Relaxed structures from a DFT study of Cd on Al's site at the Al core of the 90° Shockley partial in AlSb (F-43m)

They can include metastable forms and reference structures, such as a clean host or a free molecule. Learned potentials proposed many of the starting structures, and made any amorphous part.

The defect in the dipole's cell (Al287CdSb288, net moment 1 μB), relaxed in r2SCAN:
576
Lattice="21.3824 -21.4636 0.0156 23.9224 21.4636 -0.0279 0 0 17.4789" pbc="T T T"
Al 24.745 -17.418 0.021
Sb 17.072 -14.744 0.011
Sb 24.634 -14.744 0.012
Al 19.602 -13.848 0.013
Sb 11.961 -11.179 0.023
Sb 19.564 -11.167 0.01
Al 22.09 -10.275 0.008
Sb 22.127 -7.596 0.01
Sb 29.622 -7.611 0.002
Al 32.133 -6.751 0.025
Al 17.093 -6.689 0.001
Al 24.65 -6.697 0.006
Sb 32.193 -4.074 0.024
Sb 24.781 -4.017 0.005
Al 4.156 -3.134 0.002
Al 19.789 -3.125 0.001
Al 27.307 -3.11 -0.003
Sb 20.15 -0.462 -0.005
Al 1.263 0.456 0.007
Sb 23.024 3.126 0
Sb 38.59 3.087 0.014
Sb 8.307 3.154 0.008
Sb 15.635 3.259 0.003
Al 25.561 4.041 0
Al 41.115 4.041 -0.01
Al 18.127 4.083 0.008
Sb 18.201 6.737 0.012
Sb 25.686 6.715 0.003
Sb 33.327 6.654 0.037
Al 20.702 7.617 0.004
Al 28.224 7.604 0.009
Al 35.874 7.578 0.003
Sb 13.216 10.261 -0.01
Sb 20.726 10.283 0.009
Sb 28.267 10.283 0.003
Al 15.72 11.123 0.033
Al 23.229 11.188 -0.001
Al 30.799 11.188 0.016
Sb 23.189 13.864 -0.005
Sb 30.778 13.871 -0.007
Al 18.185 14.673 -0.007
Al 25.701 14.764 -0.011
Sb 25.561 17.441 -0.006
Al 20.545 18.313 -0.017
Al 9.396 -6.691 0.056
Sb 9.342 -4.048 0.114
Sb 3.826 -0.448 0.053
Al 8.632 0.471 0.088
Al 33.303 3.951 0.092
Sb 15.693 13.782 0.077
Al 34.714 -3.277 0.217
Al 15.089 0.67 0.321
Sb 35.247 -0.667 0.737
Al 12.729 0.666 1.419
Sb 37.894 -0.665 1.933
Sb 13.358 -3.901 2.038
Al 13.27 -6.608 2.127
Sb 31.339 -0.498 2.132
Al 26.465 0.469 2.109
Al 42.806 0.477 2.145
Sb 11.942 3.177 2.069
Al 9.471 7.644 2.128
Sb 18.49 -18.321 2.192
Al 21.005 -17.419 2.195
Sb 20.875 -14.746 2.193
Sb 28.36 -14.707 2.176
Al 15.757 -13.887 2.197
Al 23.385 -13.847 2.194
Sb 15.752 -11.185 2.189
Sb 23.344 -11.173 2.19
Sb 30.827 -11.169 2.171
Al 33.347 -10.355 2.187
Al 10.706 -10.257 2.226
Al 18.292 -10.277 2.197
Al 25.852 -10.273 2.19
Sb 33.336 -7.708 2.191
Sb 10.728 -7.558 2.222
Sb 18.334 -7.588 2.202
Sb 25.881 -7.6 2.188
Al 20.876 -6.699 2.196
Al 28.392 -6.717 2.184
Sb 5.498 -3.991 2.197
Sb 21.011 -4.018 2.2
Sb 28.492 -4.04 2.182
Al 38.258 -3.307 2.192
Al 31.002 -3.174 2.203
Al 15.986 -3.074 2.173
Al 23.553 -3.11 2.186
Sb 23.902 -0.442 2.167
Al 19.038 0.446 2.221
Al 5.1 0.454 2.245
Sb 4.606 3.115 2.181
Sb 19.296 3.12 2.193
Sb 26.833 3.131 2.173
Al 37.186 3.895 2.196
Al 21.804 4.03 2.191
Al 29.413 4.002 2.183
Al 7.056 4.098 2.156
Al 14.386 4.154 2.158
Sb 37.136 6.612 2.18
Sb 21.926 6.704 2.19
Sb 29.504 6.69 2.187
Sb 14.453 6.795 2.191
Al 16.965 7.61 2.198
Al 24.44 7.617 2.188
Al 32.06 7.567 2.232
Sb 16.974 10.265 2.213
Sb 24.484 10.295 2.186
Sb 32.093 10.272 2.2
Al 19.471 11.161 2.194
Al 27.006 11.198 2.185
Sb 19.43 13.828 2.193
Sb 26.983 13.879 2.178
Al 21.922 14.741 2.181
Al 29.511 14.79 2.179
Sb 21.789 17.414 2.174
Al 24.276 18.328 2.17
Sb 23.946 21.004 2.154
Al 35.831 -6.858 2.304
Al 8.044 -3.068 2.253
Sb 16.545 -0.449 2.258
Sb 34.535 3.038 2.326
Sb 35.792 -4.206 2.43
Sb 7.695 -0.386 2.416
Al 33.788 0.459 2.66
Sb 12.775 -0.41 3.942
Al 38.911 0.455 4.234
Sb 14.517 -7.527 4.346
Al 12.167 -3.012 4.265
Sb 27.582 -0.451 4.335
Sb 41.498 -0.46 4.27
Al 30.09 0.465 4.26
Sb 15.555 3.112 4.318
Al 41.111 4.03 4.343
Al 10.734 4.126 4.273
Sb 10.72 6.781 4.297
Sb 25.562 17.422 4.35
Sb 22.255 -18.335 4.38
Al 24.754 -17.431 4.381
Sb 17.071 -14.756 4.375
Sb 24.627 -14.759 4.377
Al 19.601 -13.858 4.376
Al 27.122 -13.854 4.375
Sb 11.97 -11.205 4.398
Sb 19.568 -11.178 4.375
Sb 27.074 -11.19 4.373
Al 22.092 -10.282 4.375
Al 29.577 -10.32 4.36
Al 14.492 -10.236 4.369
Sb 29.572 -7.667 4.369
Sb 22.131 -7.605 4.374
Al 32.093 -6.891 4.376
Al 17.077 -6.66 4.389
Al 24.65 -6.699 4.371
Al 9.461 -6.551 4.391
Sb 32.086 -4.255 4.365
Sb 39.479 -4.102 4.408
Sb 17.184 -3.972 4.403
Sb 24.777 -4.023 4.366
Sb 9.489 -3.817 4.41
Al 4.151 -3.139 4.372
Al 19.768 -3.106 4.387
Al 27.297 -3.123 4.363
Sb 3.772 -0.466 4.367
Al 15.271 0.426 4.416
Al 1.251 0.46 4.351
Al 22.705 0.46 4.392
Sb 23.042 3.127 4.372
Sb 30.662 3.096 4.395
Sb 38.567 3.112 4.36
Sb 8.242 3.26 4.358
Al 18.055 4.01 4.369
Al 25.579 4.038 4.362
Sb 33.322 6.639 4.444
Sb 18.17 6.683 4.379
Sb 25.703 6.719 4.367
Al 13.214 7.646 4.37
Al 20.676 7.584 4.373
Al 28.24 7.619 4.367
Al 35.877 7.553 4.379
Sb 13.207 10.294 4.376
Sb 20.713 10.256 4.373
Sb 28.293 10.309 4.366
Al 15.727 11.109 4.405
Al 23.216 11.172 4.371
Al 30.832 11.227 4.375
Sb 15.711 13.758 4.449
Sb 23.179 13.847 4.366
Sb 30.842 13.932 4.361
Al 18.185 14.692 4.388
Al 25.689 14.748 4.36
Al 20.542 18.334 4.35
Sb 20.149 -0.443 4.457
Al 33.288 3.935 4.512
Al 34.507 -3.303 4.607
Al 8.815 0.665 4.685
Sb 34.005 -0.681 5.145
Al 11.174 0.655 5.771
Sb 31.347 -0.669 6.312
Sb 11.912 3.166 6.434
Sb 15.776 -11.156 6.548
Sb 30.829 -11.176 6.543
Al 13.261 -6.603 6.547
Sb 13.32 -3.894 6.537
Al 30.954 -3.3 6.539
Sb 37.902 -0.51 6.471
Al 26.448 0.486 6.545
Al 42.777 0.461 6.465
Al 14.404 4.04 6.512
Sb 14.436 6.708 6.534
Al 9.477 7.629 6.495
Sb 26.97 13.857 6.544
Al 21.923 14.745 6.548
Al 29.496 14.757 6.542
Sb 21.804 17.424 6.535
Al 24.298 18.335 6.535
Sb 23.953 21.013 6.506
Sb 18.465 -18.334 6.56
Al 20.987 -17.432 6.565
Sb 20.862 -14.756 6.566
Sb 28.36 -14.714 6.571
Al 23.377 -13.864 6.564
Al 15.802 -13.843 6.562
Sb 23.332 -11.188 6.563
Al 18.313 -10.27 6.559
Al 25.839 -10.286 6.556
Al 33.338 -10.327 6.576
Al 10.701 -10.246 6.573
Sb 33.331 -7.677 6.586
Sb 18.355 -7.59 6.555
Sb 25.86 -7.617 6.56
Sb 10.714 -7.535 6.569
Al 28.373 -6.756 6.557
Al 35.837 -6.849 6.642
Al 20.893 -6.699 6.559
Sb 28.441 -4.091 6.557
Sb 5.465 -4.031 6.555
Sb 21.033 -4.024 6.555
Al 38.214 -3.192 6.567
Al 7.984 -3.076 6.553
Al 23.571 -3.114 6.556
Al 15.93 -3.041 6.604
Sb 7.373 -0.453 6.639
Sb 23.923 -0.449 6.572
Al 4.888 0.447 6.592
Al 18.826 0.453 6.626
Sb 4.599 3.125 6.554
Sb 19.27 3.11 6.558
Sb 26.815 3.146 6.557
Al 21.793 4.016 6.552
Al 29.378 4.036 6.554
Al 37.283 4.01 6.582
Al 7.064 4.089 6.564
Sb 21.92 6.694 6.556
Sb 29.492 6.716 6.561
Sb 37.199 6.69 6.558
Al 16.941 7.58 6.564
Al 24.437 7.603 6.551
Al 32.044 7.598 6.599
Sb 16.966 10.241 6.587
Sb 24.48 10.281 6.553
Sb 32.086 10.294 6.569
Al 19.468 11.135 6.559
Al 27.003 11.178 6.551
Sb 19.44 13.8 6.557
Sb 35.801 -4.197 6.719
Sb 34.741 3.087 6.701
Sb 16.217 -0.368 6.773
Al 35.472 0.502 7.023
Sb 11.139 -0.439 8.282
Al 11.798 -3.039 8.619
Al 39.153 0.445 8.606
Al 30.353 0.46 8.615
Al 10.742 4.112 8.62
Sb 24.634 -14.756 8.748
Al 27.12 -13.813 8.74
Sb 27.09 -11.15 8.742
Al 14.501 -10.264 8.736
Al 22.09 -10.275 8.747
Al 29.602 -10.281 8.729
Sb 14.546 -7.569 8.708
Sb 29.621 -7.613 8.742
Al 17.099 -6.692 8.742
Al 24.651 -6.696 8.747
Sb 39.469 -4.131 8.723
Sb 9.282 -4.001 8.735
Sb 17.24 -4.014 8.733
Sb 24.782 -4.017 8.747
Al 19.799 -3.124 8.742
Al 27.308 -3.11 8.738
Sb 41.657 -0.47 8.686
Sb 27.759 -0.45 8.664
Al 22.675 0.463 8.734
Sb 8.305 3.12 8.712
Sb 23.023 3.127 8.743
Sb 30.696 3.116 8.712
Sb 15.635 3.26 8.732
Al 25.561 4.041 8.742
Al 41.113 4.039 8.731
Al 18.127 4.082 8.744
Sb 18.201 6.737 8.749
Sb 25.686 6.715 8.744
Sb 10.711 6.764 8.676
Al 13.219 7.605 8.715
Al 20.703 7.616 8.743
Al 28.223 7.604 8.749
Al 35.876 7.569 8.739
Sb 13.213 10.255 8.727
Sb 20.727 10.283 8.748
Sb 28.266 10.284 8.744
Al 23.231 11.188 8.738
Sb 23.19 13.863 8.734
Sb 30.773 13.862 8.739
Al 18.183 14.671 8.732
Al 25.702 14.76 8.733
Sb 25.583 17.436 8.722
Al 20.54 18.312 8.718
Sb 22.25 -18.338 8.751
Al 24.749 -17.433 8.752
Sb 17.072 -14.746 8.753
Al 19.601 -13.849 8.753
Sb 11.967 -11.191 8.756
Sb 19.565 -11.168 8.751
Sb 22.128 -7.596 8.75
Al 32.132 -6.752 8.764
Al 9.379 -6.681 8.754
Sb 32.191 -4.075 8.764
Al 4.181 -3.129 8.761
Sb 3.779 -0.459 8.822
Sb 20.142 -0.46 8.755
Al 8.652 0.43 8.78
Al 1.229 0.452 8.761
Sb 38.589 3.085 8.755
Al 33.303 3.95 8.831
Sb 33.327 6.652 8.777
Al 15.717 11.12 8.77
Al 30.801 11.178 8.758
Sb 15.691 13.779 8.816
Al 34.712 -3.278 8.957
Al 15.089 0.673 9.055
Sb 35.248 -0.668 9.476
Al 12.711 0.683 10.11
Sb 13.354 -3.888 10.742
Sb 37.893 -0.666 10.675
Al 26.466 0.469 10.85
Sb 11.944 3.19 10.783
Sb 18.489 -18.321 10.933
Al 21.003 -17.419 10.936
Sb 20.874 -14.745 10.933
Sb 28.364 -14.717 10.908
Al 15.756 -13.887 10.937
Al 23.384 -13.846 10.926
Sb 15.751 -11.184 10.931
Sb 23.343 -11.173 10.927
Sb 30.828 -11.175 10.909
Al 33.347 -10.358 10.924
Al 10.705 -10.253 10.941
Al 18.292 -10.278 10.937
Al 25.852 -10.273 10.93
Sb 33.336 -7.71 10.929
Sb 10.724 -7.553 10.922
Sb 18.334 -7.589 10.944
Sb 25.882 -7.601 10.929
Al 20.876 -6.701 10.936
Al 28.393 -6.718 10.924
Al 13.266 -6.6 10.856
Sb 21.012 -4.02 10.943
Sb 28.493 -4.041 10.922
Al 38.257 -3.308 10.931
Al 31.003 -3.175 10.944
Al 15.981 -3.077 10.895
Al 23.554 -3.11 10.928
Sb 31.341 -0.499 10.87
Sb 23.905 -0.443 10.911
Al 42.798 0.476 10.893
Sb 4.612 3.116 10.921
Sb 19.287 3.119 10.934
Sb 26.834 3.132 10.914
Al 37.185 3.895 10.937
Al 21.799 4.028 10.933
Al 29.413 4.003 10.922
Al 7.068 4.086 10.859
Al 14.39 4.163 10.883
Sb 37.136 6.612 10.921
Sb 21.923 6.702 10.93
Sb 29.504 6.69 10.926
Sb 14.451 6.801 10.925
Al 9.475 7.637 10.859
Al 16.966 7.611 10.934
Al 24.437 7.616 10.929
Sb 24.482 10.293 10.927
Sb 32.092 10.273 10.943
Al 19.47 11.16 10.932
Al 27.005 11.196 10.928
Sb 19.429 13.828 10.931
Sb 26.981 13.877 10.922
Al 21.921 14.74 10.92
Al 29.51 14.787 10.931
Sb 21.788 17.413 10.902
Al 24.275 18.326 10.896
Sb 23.934 21.001 10.911
Al 35.83 -6.859 11.043
Sb 5.498 -3.994 10.959
Al 8.048 -3.087 10.969
Sb 16.497 -0.446 11.021
Al 19.006 0.448 10.977
Al 5.086 0.454 10.986
Al 32.06 7.567 10.972
Sb 16.974 10.265 10.95
Sb 7.694 -0.403 11.116
Sb 34.536 3.038 11.066
Sb 35.792 -4.207 11.169
Al 33.789 0.459 11.399
Sb 12.642 -0.395 12.664
Sb 9.556 -3.874 13.033
Al 12.148 -3.043 12.969
Sb 41.493 -0.461 13.016
Al 30.093 0.465 12.999
Al 38.908 0.456 12.976
Al 10.768 4.141 12.996
Sb 10.726 6.791 13.037
Sb 22.258 -18.333 13.118
Al 24.751 -17.411 13.11
Sb 17.07 -14.755 13.116
Sb 24.627 -14.745 13.111
Al 19.6 -13.857 13.116
Al 27.129 -13.86 13.11
Sb 11.962 -11.189 13.13
Sb 19.567 -11.178 13.115
Sb 27.078 -11.194 13.111
Al 22.092 -10.284 13.114
Al 29.58 -10.322 13.098
Al 14.486 -10.229 13.105
Sb 29.574 -7.669 13.108
Sb 22.131 -7.606 13.114
Sb 14.507 -7.518 13.082
Al 32.094 -6.891 13.115
Al 17.07 -6.659 13.126
Al 24.65 -6.7 13.111
Al 9.476 -6.565 13.1
Sb 32.088 -4.256 13.105
Sb 39.481 -4.102 13.145
Sb 17.17 -3.97 13.137
Sb 24.778 -4.025 13.107
Al 4.127 -3.15 13.136
Al 19.758 -3.108 13.124
Al 27.298 -3.124 13.103
Sb 3.792 -0.465 13.124
Sb 27.587 -0.451 13.073
Al 1.267 0.463 13.094
Al 22.7 0.459 13.131
Sb 15.537 3.122 13.056
Sb 23.038 3.125 13.112
Sb 30.664 3.097 13.134
Sb 38.565 3.114 13.102
Sb 8.27 3.293 13.079
Al 18.049 4.009 13.11
Al 25.577 4.037 13.101
Al 41.11 4.031 13.083
Sb 18.163 6.683 13.119
Sb 25.702 6.717 13.106
Al 20.671 7.582 13.112
Al 28.239 7.619 13.107
Al 35.874 7.565 13.115
Al 13.222 7.651 13.108
Sb 13.209 10.297 13.115
Sb 20.709 10.254 13.112
Sb 28.293 10.307 13.107
Al 15.73 11.111 13.144
Al 23.213 11.17 13.111
Al 30.829 11.236 13.118
Sb 23.176 13.846 13.105
Sb 30.843 13.939 13.111
Al 18.186 14.692 13.127
Al 25.686 14.748 13.105
Sb 25.54 17.423 13.077
Al 20.545 18.334 13.085
Sb 20.14 -0.445 13.197
Al 15.188 0.45 13.165
Sb 33.322 6.642 13.184
Sb 15.712 13.759 13.188
Al 34.509 -3.303 13.347
Al 33.289 3.938 13.251
Al 8.73 0.698 13.363
Sb 34.006 -0.682 13.884
Al 11.214 0.662 14.664
Sb 31.348 -0.669 15.051
Sb 37.9 -0.511 15.212
Al 42.783 0.463 15.204
Sb 11.901 3.195 15.191
Al 9.483 7.634 15.24
Sb 23.961 21.016 15.245
Sb 18.467 -18.332 15.298
Al 20.989 -17.43 15.303
Sb 20.862 -14.755 15.305
Sb 28.37 -14.714 15.308
Al 23.377 -13.86 15.303
Al 15.8 -13.839 15.301
Sb 15.771 -11.151 15.285
Sb 23.333 -11.185 15.302
Sb 30.832 -11.173 15.283
Al 18.309 -10.268 15.298
Al 25.841 -10.288 15.293
Al 33.342 -10.325 15.317
Al 10.698 -10.232 15.314
Sb 33.333 -7.675 15.326
Sb 18.35 -7.588 15.293
Sb 25.862 -7.619 15.298
Sb 10.704 -7.525 15.313
Al 28.374 -6.756 15.295
Al 20.889 -6.701 15.297
Al 13.25 -6.597 15.285
Sb 28.442 -4.092 15.296
Sb 5.391 -4.039 15.301
Sb 21.025 -4.026 15.293
Sb 13.302 -3.884 15.269
Al 30.955 -3.3 15.278
Al 38.219 -3.192 15.307
Cd 8.052 -3.146 15.281
Al 23.566 -3.116 15.294
Al 15.912 -3.042 15.34
Sb 23.928 -0.452 15.304
Al 4.94 0.523 15.308
Al 26.451 0.485 15.281
Sb 19.262 3.107 15.297
Sb 26.816 3.146 15.296
Sb 4.594 3.176 15.288
Al 14.412 4.045 15.264
Al 21.787 4.012 15.291
Al 29.379 4.037 15.293
Al 37.281 4.017 15.322
Al 7.081 4.088 15.316
Sb 14.433 6.712 15.279
Sb 21.914 6.689 15.295
Sb 29.492 6.716 15.3
Sb 37.195 6.7 15.297
Al 16.941 7.58 15.306
Al 24.431 7.596 15.291
Al 32.043 7.602 15.339
Sb 16.965 10.242 15.327
Sb 24.471 10.271 15.293
Sb 32.086 10.298 15.309
Al 19.467 11.135 15.298
Al 26.992 11.168 15.291
Sb 19.44 13.8 15.296
Sb 26.96 13.84 15.285
Al 21.923 14.746 15.288
Al 29.473 14.776 15.284
Sb 21.801 17.426 15.274
Al 24.294 18.336 15.274
Al 35.84 -6.848 15.381
Sb 7.424 -0.395 15.39
Al 18.807 0.452 15.358
Sb 34.741 3.089 15.441
Sb 35.805 -4.196 15.459
Sb 16.185 -0.365 15.501
Al 35.471 0.503 15.763
Sb 11.108 -0.47 17.118
Al 39.154 0.447 17.343
Sb 14.54 -7.567 17.446
Al 11.809 -3.08 17.401
Sb 41.658 -0.468 17.422
Sb 27.759 -0.45 17.402
Al 30.352 0.461 17.355
Al 10.746 4.13 17.399
Sb 10.715 6.778 17.425
Sb 22.252 -18.337 17.487
Al 27.124 -13.813 17.48
Sb 27.092 -11.149 17.48
Al 14.498 -10.26 17.476
Al 29.603 -10.278 17.468
Sb 39.474 -4.129 17.464
Sb 17.225 -4.011 17.473
Al 22.68 0.462 17.462
Sb 30.696 3.117 17.451
Al 13.223 7.612 17.464
